First-principles data

Within r2SCAN, TiGeO₄ (P2₁/c) is found to have a crystallographic density D_x of 5.18 g/cm^3, a formation energy ΔE_cp relative to the most competing phases of 46 meV atom⁻¹ and an atomization energy per atom of 5.85 eV atom⁻¹.
The (100) surface of Ba4Mn2Ti2O11 (P42/mmc) was studied in r2SCAN, where its E_surf equals 1.00 J m-2.
Within HSE06, Ta₃HfLaCa₃O₁₄ (R3̄m) is found to have a computed minimum direct band gap of 4.29 eV.
Sr3BiN (P63/mmc) was studied in HSE06 with spin-orbit coupling, where its minimum direct gap minus fundamental gap from HSE06 with spin-orbit coupling equals 0.00 eV and its HSE06 band gap reduction due to spin-orbit coupling equals 0.33 eV.
VZr₂Si (P2₁/m) was studied in r2SCAN, where its volume equals 18.7 Å³/atom.
Within r2SCAN+U, Co2Au2O5 (P-3m1) is found to have a computed bandgap energy of 0.00 eV.
ordered Ba₁.₅Sr₀.₅CuSe₂ (P2₁/m) was studied in r2SCAN, where its magnetization M equals 0.00 μ_B/atom.
Within r2SCAN, GaFeHf (P6̄2m) is found to have a crystallographic density D_x of 10.44 g/cm^3, an atomization energy per atom of 4.97 eV atom⁻¹ and a DOS at the Fermi level of 0.449 per eV per atom.
Within r2SCAN+U, RuFeNi₂O₆ (R3) is found to have a computed minimum direct band gap of 1.26 eV.
Within diffusion Monte Carlo on cohesion (with LDA's fixed nodes), PNF2 (Cmc21) is found to have a DMC cohesive energy of 4.39 eV atom⁻¹.
The (321) surface plane of SnHgTl₂Te₄ (I4̄2m) was studied in r2SCAN+rVV10, where its E_surf equals 0.38 J m-2.
Within r2SCAN, the (010) surface plane of Pt₅NiCo₃ (Cmcm) is found to have a work function φ of 5.20 eV.